DFT results

When V_O near the SiO₂/GaN interface on the polar faces of GaN (a-SiO₂/GaN(0001) Ga-face, interface 1, 5.8 Å into the a-SiO₂, site bonded to 2 Si) is calculated with HSE06 hybrid DFT (remark: one site in one model; a metastable level; includes a wider rearrangement of the stack; not converged with the cell's size; this method missed its lab check), the thermodynamic charge transition level ε(+2/+1) referenced to the GaN valence band maximum is 3.14 eV, the (+2/+1) charge transition level below the CBM of GaN is 0.07 eV, the (+2/+1) charge transition level above the VBM of amorphous SiO₂ is 4.21 eV, the (+2/+1) charge transition level below the CBM of amorphous SiO₂ is 3.26 eV, the thermodynamic charge transition level ε(+1/0) referenced to the GaN valence band maximum is 1.55 eV and the (+1/0) charge transition level below the CBM of GaN is 1.66 eV. We ran r2SCAN meta-GGA on Al₂O₃/GaN(0001) interface with a nearby nitrogen vacancy (depth 1.5 Å in the GaN, Ga-polar (0001) face against Al₂O₃, interface 1) (remark: one site in one model; the defect moves or rebonds away from this site; includes a wider rearrangement of the stack; the same calculation in HSE06 missed its lab check) and found that its thermodynamic charge transition level ε(+3/+1) referenced to the GaN valence band maximum is 0.87 eV.